Ag7Cu2 [P-3m1], Pb substituting for Ag (site 2 of 4), 1 in 28
functional: hybrid DFT (HSE06)
electronic DOS in a window of about ±0.4 eV centered on the Fermi energy: 0.246 states/eV per atom

ordered Hf₀.₅Zr₀.₅VSe₄ [C2/m]
functional: rVV10
electronic DOS in a window of about ±0.4 eV centered on the Fermi energy: 0.559 states/eV per atom
highest spin moment of any atom: 1.267 μ_B

NbCo₄Ni [F-43m]
functional: DFT (LDA)
electronic DOS in a window of about ±0.4 eV centered on the Fermi energy: 1.562 states/eV per atom
spin polarization near the Fermi level: -51.68 %
highest spin moment of any atom: 0.950 μ_B

La4Ge2As [I-42d]
functional: mBEEF
electronic DOS in a window of about ±0.4 eV centered on the Fermi energy: 0.730 states/eV per atom

Sr₅Ga₂Bi [I4/mcm], Sn substitutional on Ga (site 2 of 2), doped with 25% tin
functional: DFT-PBEsol
electronic DOS in a window of about ±0.4 eV centered on the Fermi energy: 0.738 states/eV per atom

Ti₂NbSn [P4/mmm], Ta substitutional on Ti, substituted fraction x = 1/16
functional: DFT (LDA)
electronic DOS in a window of about ±0.4 eV centered on the Fermi energy: 0.860 states/eV per atom

Sr₆RhPt [P-31c]
functional: DFT (r2SCAN)
electronic DOS in a window of about ±0.4 eV centered on the Fermi energy: 0.600 states/eV per atom

SrZr₂Pt₂ [I4/mmm], neutral interstitial Pt, 25-site supercell
functional: hybrid DFT (HSE06)
electronic DOS in a window of about ±0.4 eV centered on the Fermi energy: 0.447 states/eV per atom

ordered Sn₀.₅Ge₆.₅C [Cm]
functional: HSE12s
electronic DOS in a window of about ±0.4 eV centered on the Fermi energy: 0.068 states/eV per atom

BaIr₄In₆ [I-42m]
functional: optB88-vdW
electronic DOS in a window of about ±0.4 eV centered on the Fermi energy: 0.648 states/eV per atom

Y₅C [R-3m]
functional: GAM
electronic DOS in a window of about ±0.4 eV centered on the Fermi energy: 1.270 states/eV per atom

IrPd3Ni4Si8 [Cm], neutral Pd vacancy (next to 2 Ni, 2 Pd and 6 Si), 32-atom cell
functional: DFT (r2SCAN)
electronic DOS in a window of about ±0.4 eV centered on the Fermi energy: 0.282 states/eV per atom